First-principles data

Calculations on BaV4O9 (#13) with r2SCAN+U yield a density of 4.79 g/cm³ and an energy above competing phases of 7 meV/atom. Calculations on the Hf3NiGe3 (20-1) surface (#12) with the study of adsorption in HSE06+D4 (starting from r2SCAN's structures) yield an adsorption energy of H by HSE06+D4 of -1.05 eV, an adsorption energy of S by HSE06+D4 of -2.82 eV and an adsorption energy of H less that of S by HSE06+D4 of 1.77 eV. Calculations on Ba2LaCu2CoO7 (#47) with DFT-r2SCAN yield a shear modulus of 59 GPa and a Young's modulus of 151 GPa. Calculations on chalcopyrite CuBSe2 with DFT-HSE06 yield a calculated least direct gap of 2.36 eV and a calculated band gap with spin-orbit coupling of 2.32 eV. Calculations on Rb3Nb(O2)4 (#121) with DFT-r2SCAN yield a share of the equilibrium shape on {001} of 6.8 %. Calculations on the (131) surface of Sc3SbSe2 (C2/c) with DFT-r2SCAN yield a work function of 3.38 eV. As measured, Fe8N (α'', I4/mmm) has an ordered moment of 2.8 μB (powder, for Fe, 298 K, average over Fe sites, approximate, neutron diffraction) and a saturation magnetisation of 2.3 T (4.2 K). Calculations on Fe8N (#225) with DFT-r2SCAN yield a largest atomic moment of 3.03 μB, a magnetisation of 2.44 T and a size of the spin polarisation at Fermi level of 73 %. With DFT-r2SCAN, we obtain for the Mn3Sn2 (011) surface (#62) a work function of 4.27 eV. With DFT-r2SCAN, we obtain for the ordered VW0.5Mo0.5 (210) surface (#216) a surface energy of 3.32 J/m2. With DFT-r2SCAN, we obtain for Zr2Co17 (#166) a shear modulus of 81 GPa and a Young's modulus of 212 GPa. With DFT-r2SCAN, we obtain for the Cs2ZrAs2 (010) surface (#72) an ionization potential of 2.31 eV. Calculations on ordered Ta1.5Nb0.5Ru (#65) with DFT-r2SCAN yield a bulk modulus of 245 GPa. With r2SCAN+rVV10, we obtain for AgZnGaTe3 (Cm) a shear modulus of 19 GPa and a Young's modulus of 52 GPa. With DFT-r2SCAN, we obtain for the Fe5Ni7 (113) surface (#123) (remark: on (113), nearest to Fe) a barrier to splitting gaseous H2 in r2SCAN of 0 eV. With DFT-r2SCAN, we obtain for the Fe11Pt5 (101) surface (#123) a surface energy of 1.93 J/m2. Calculations on ordered Mg0.2Cd0.8Te (#119) with r2SCAN+rVV10 yield a calculated least direct gap of 1.46 eV. With DFT-r2SCAN, we obtain for the Mg4Ti5GeO16 (001) surface (#8) (remark: may be polar) a surface energy of 1.14 J/m2. With DFT-r2SCAN, we obtain for Mg3Ir2In2 (#166) a bulk modulus of 102 GPa. Calculations on the Ti5Al2 (112) surface (#12) with DFT-r2SCAN yield a surface energy of 1.86 J/m2. With the study of adsorption in HSE06 (starting from r2SCAN's structures), we obtain for the monoclinic ZnMoO4 (001) surface (slab: large) an adsorption energy of CO by HSE06 of -0.47 eV. With r2SCAN+rVV10, we obtain for Sc2GeS (R-3m) a shear modulus of 52 GPa and a Young's modulus of 131 GPa. With r2SCAN+rVV10, we obtain for K2CuNbSe4 (#70) a volume of 28.4 Å³/atom. Calculations on GdCu4Hg (F-43m) with DFT-r2SCAN yield a largest atomic moment of 7.08 μB, a magnetisation of 0.00 T, a size of the spin polarisation at Fermi level of 0.00 % and a lead of parallel spins over the best other order of -14 meV per magnetic atom. Calculations on the (01-12) surface of ZnSn(BO3)2 (R-3) with r2SCAN+rVV10 yield a surface energy of 1.22 J/m2.